Formula; Symmetry; Functional; Result
GaLa₂CaN; P4/mmm; r2SCAN+rVV10; "electrons per atom (filled shells, La 5d) 1.9; band centre from the Fermi level (filled shells, La 5d) -1.72 eV; electrons per atom (filled shells, La 4f) 0.2; band centre from the Fermi level (filled shells, La 4f) -1.77 eV; electrons per atom (filled shells, Ga 4s) 1.3; band centre from the Fermi level (filled shells, Ga 4s) -5.36 eV"
ZnY₄Se₃; I4/mmm; r²SCAN; "electrons per atom (filled shells, Y 4d) 2.3; band centre from the Fermi level (filled shells, Y 4d) -2.64 eV; electrons per atom (filled shells, Zn 3d) 9.9; band centre from the Fermi level (filled shells, Zn 3d) -6.97 eV; electrons per atom (filled shells, Se 4p) 4.6; band centre from the Fermi level (filled shells, Se 4p) -4.68 eV"
BaAuH2; P21/c; r²SCAN; "electrons per atom (filled shells, Ba 5p) 6.0; band centre from the valence band top (filled shells, Ba 5p) -12.63 eV; electrons per atom (filled shells, Au 5d) 9.7; band centre from the valence band top (filled shells, Au 5d) -3.48 eV; electrons per atom (filled shells, H 1s) 1.5; band centre from the valence band top (filled shells, H 1s) -2.46 eV"
SrCaMgBi2; Cmc21; r2SCAN+rVV10; "electrons per atom (filled shells, Bi 6s) 1.8; band centre from the valence band top (filled shells, Bi 6s) -10.64 eV; electrons per atom (filled shells, Bi 6p) 4.9; band centre from the valence band top (filled shells, Bi 6p) -2.04 eV"
Sc2ZrN3; P-3m1; r²SCAN; "electrons per atom (filled shells, Sc 3d) 1.5; band centre from the Fermi level (filled shells, Sc 3d) -3.96 eV; electrons per atom (filled shells, Zr 4d) 2.3; band centre from the Fermi level (filled shells, Zr 4d) -4.43 eV; electrons per atom (filled shells, N 2p) 4.2; band centre from the Fermi level (filled shells, N 2p) -4.36 eV"
Ca3Fe2Si3O12; Ia-3d; r2SCAN+U; "electrons per atom (filled shells, Fe 3d) 5.6; band centre from the valence band top (filled shells, Fe 3d) -5.60 eV; electrons per atom (filled shells, Si 3p) 0.9; band centre from the valence band top (filled shells, Si 3p) -4.10 eV; electrons per atom (filled shells, O 2p) 5.2; band centre from the valence band top (filled shells, O 2p) -2.52 eV"
IrFeMnGe; Pmn2₁; r²SCAN; "electrons per atom (filled shells, Mn 3d) 5.7; band centre from the Fermi level (filled shells, Mn 3d) -2.86 eV; electrons per atom (filled shells, Fe 3d) 6.9; band centre from the Fermi level (filled shells, Fe 3d) -2.31 eV; electrons per atom (filled shells, Ir 5d) 8.2; band centre from the Fermi level (filled shells, Ir 5d) -3.68 eV"
Fe₅V₃B₂; P4/mbm; r²SCAN; "electrons per atom (filled shells, V 3d) 3.9; band centre from the Fermi level (filled shells, V 3d) -2.47 eV; electrons per atom (filled shells, Fe 3d) 6.9; band centre from the Fermi level (filled shells, Fe 3d) -2.45 eV; electrons per atom (filled shells, B 2p) 2.8; band centre from the Fermi level (filled shells, B 2p) -4.53 eV"